{"compound": "an O vacancy with added S near the interface of amorphous HfO2 on amorphous In3GaZn2O8", "system": "0.1 Å into the amorphous HfO2 from interface 1", "method": "r2SCAN meta-GGA", "remark": "one site in one model; a metastable level in HSE06; the glass itself may hold the carrier; the same calculation in HSE06 missed its lab check", "(+1/0) charge transition level above the VBM of amorphous In3GaZn2O8 [eV]": 0.15}